* a 6-atom W cluster on bare TiN(111), ending in Ti, lowest form found, unreacted with the surface: RPBE (remark: the same calculation in r2SCAN+rVV10 missed its lab check; a larger cell may hold a lower, longer shape; the slab's magnetism may be an artefact) energy per atom above the bulk-metal reference 1.27 eV, cohesive energy per atom of the adsorbed cluster, including its bonding to the surface, vs. free atoms (positive = bound) 6.39 eV, energy required to break up into separate 4- and 2-atom clusters on the surface 1.38 eV, energy required to break up into separate 3- and 3-atom clusters on the surface 1.62 eV
* a 6-atom Mo cluster on α-cristobalite SiO2(101) with 2.4 OSiMe3 and 2.4 OH per nm², lowest form found, unreacted with the surface: r2SCAN+rVV10 (remark: this method missed its lab check; may include a change of the surface itself; an atom lies within the surface; rests on an intact structure that is metastable against reacting with the surface) energy per atom above the bulk-metal reference 3.04 eV, cohesive energy per atom of the adsorbed cluster, including its bonding to the surface, vs. free atoms (positive = bound) 2.95 eV, energy required to break up into separate 4- and 2-atom clusters on the surface 4.51 eV, energy required to break up into separate 3- and 3-atom clusters on the surface 6.24 eV
* Ru 2-atom cluster on dimerized Si(100)-(2×1) carrying a single Cl on every dimer atom, most stable structure found, including reactions with the surface: PBEsol (remark: the same calculation in r2SCAN+rVV10 missed its lab check; may include a change of the surface itself; an atom lies within the surface; it reacts with the surface, and a lower structure may well be missing) energy per atom above the bulk-metal reference 1.60 eV, cohesive energy per atom of the adsorbed cluster, including its bonding to the surface, vs. free atoms (positive = bound) 6.17 eV
* 5-atom Ni nucleus on a substrate-free MoS₂ monolayer with one S vacancy for every 16 top S sites, lowest-energy structure found, unreacted with the surface: PBEsol (remark: the same calculation in r2SCAN+rVV10 missed its lab check; rests on an intact structure that is metastable against reacting with the surface) energy per atom above the bulk-metal reference 1.00 eV, cohesive energy per atom of the adsorbed cluster, including its bonding to the surface, vs. free atoms (positive = bound) 4.46 eV
* molybdenum cluster (n = 5) on a bare monoclinic-phase HfO₂(1̄11) substrate, lowest-energy structure found, unreacted with the surface: r2SCAN+rVV10 (remark: this method missed its lab check) energy per atom above the bulk-metal reference 2.44 eV, cohesive energy per atom of the adsorbed cluster, including its bonding to the surface, vs. free atoms (positive = bound) 3.55 eV, energy required to break up into separate 3- and 2-atom clusters on the surface 3.10 eV